Simulation summary

- NbCaO3 (space group R3c): r2SCAN electronic DOS in a window of about ±0.4 eV centered on the Fermi energy 0.333 states/eV per atom
- Zn2Cd4SeTe5 (space group P1), silver-for-cadmium substitution (Ag_Cd) (site 3 of 4), 1 in 8: HSE06 calculated width of the largest electronic gap close to E_F 1.135 eV, calculated E_LUMO − E_HOMO 0.000 eV
- (11-20) In4ZnP4S surface (space group R3m), 4.1 Å film: WC ionisation energy 5.42 eV
- V3S2 (space group I4/mmm), two-dimensional crystal, 2 layers: r2SCAN+rVV10 E_vac − E_F 4.41 eV
- Zr4HfC4N (space group I4/mmm): HSEsol electronic DOS in a window of about ±0.2 eV centered on the Fermi energy 0.124 states/eV per atom
- Ga2InAlCu2Ag2Se4Te4 (space group C2): HSE06 formation energy per atom -0.51 eV/atom
- (010) Al5Ni2La surface (space group Immm), 17.5 Å film: HSE12s+SOC calculated energy gap 0.00 eV
- Fe2CsSe3 (space group Cmcm): PBEsol magnetization M 0.13 Bohr magnetons per atom
- Sn2Ti2Sc2N (space group I4/mmm): MACE-MPA-0 (machine-learned potential) mean atomic volume 18.9 Å^3/atom
- CuFe2Zr2 (space group C2/c): r2SCAN+rVV10 calculated energy gap 0.00 eV
- Ga7As5Sb2 (space group R3m): PET-OMat-S+D3(BJ) (machine-learned potential) bulk modulus B 60 GPa
- 6H-BaFeO3 (space group P63/mmc), S substituting for O (site 2 of 2), 1 in 18: vdW-DF electronic DOS in a window of about ±0.4 eV centered on the Fermi energy 0.261 states/eV per atom, spin polarization near the Fermi level -78.76 %, total magnetic moment per cell 19.95 μB, largest single-site spin moment (m_max) 3.570 μB
- AlAuLa (space group Imm2): PBEsol formation energy per atom -0.75 eV/atom
- MnCo4 (space group I4/m), (101) surface, 8.7 Å film: optPBE-vdW (remark: doubtful: it includes the strain energy of another functional's geometry) surface energy 2.55 J/m^2
- NiPd3 (space group I4/mmm), platinum-for-nickel substitution (Pt_Ni), 1 in 8: PBEsol (remark: doubtful) total magnetic moment per cell 12.74 μB
- Sn4Rh3InSr2 (space group P-4m2): r2SCAN unit cell dimension a 4.561 Å, length of lattice vector c 11.28 Å